DFT results

LDA predicts that Pb2AuO2I in R-3m, no. 166 has a ΔEf of -0.89 eV/atom. vdW-DF-cx predicts that TaIrGe in P-43m, no. 215 (remark: doubtful: it includes the strain energy of another functional's geometry) has an energy difference ΔE with respect to the F-43m ordered configuration of 281.5 meV/atom. HSE06 gives Sr2LiAgIn4Si2 in Amm2, no. 38 a mean atomic volume of 24.2 Å³ per atom. OFR2 predicts that CaCuO2 in P21/m has a N(E) within ~0.2 eV of EF of 0.239 states/eV per atom. B3LYP predicts that In6P4SbAs in C222, no. 21 has a calculated smallest valence-to-conduction band gap at the same k-point of 0.986 eV. LDA predicts that Ca4HgSe5 in R-3m, no. 166 (remark: doubtful: it includes the strain energy of another functional's geometry) has a ΔEf of -1.75 eV/atom. r²SCAN+D3(BJ)-ATM+SOC gives HfSn3SSe7 in P3m1, no. 156 a me* of 0.49 mₑ. PET-OMAD-S (machine-learned potential) predicts that Pt4CoCuAl6 in I4/mmm, no. 139 (biaxially strained by -1% in the (001) plane) has a strain energy of 0.875 meV/atom and an average in-plane stress (tensile positive) of -0.952 GPa.